Mo2Cr3C2 (C2/m, no. 12)
functional: DFT-r2SCAN
formation enthalpy: 0.05 eV/atom

CsH2F (Pmmn, no. 59)
functional: r2SCAN+rVV10
formation enthalpy: -1.43 eV/atom

Na2HgSnSe4 (I-4)
functional: r2SCAN+rVV10
formation enthalpy: -0.73 eV/atom

ErMgSn (I4/mmm)
functional: DFT-r2SCAN
formation enthalpy: -0.64 eV/atom

Al2CrF9 (P-3m1)
functional: r2SCAN+U
formation enthalpy: -3.58 eV/atom

Ba3PdSn3 (C2/m)
functional: DFT-r2SCAN
formation enthalpy: -0.77 eV/atom

Li2MnUTe4 (P2/m, no. 10)
functional: r2SCAN+rVV10
formation enthalpy: -0.93 eV/atom

EuZnSi (P63/mmc, no. 194)
functional: DFT-r2SCAN
formation enthalpy: -0.58 eV/atom